LiCdCl3 (space group C2/m) | HSE06 | theoretical direct band gap: 5.30 eV | bandgap calculated with spin–orbit coupling (SOC): 5.17 eV
SnI2Cl2 (11-2) (space group C2/c) | r²SCAN+rVV10 (remark: perhaps lowered by a distortion) | surface energy per unit area: 0.10 J/m^2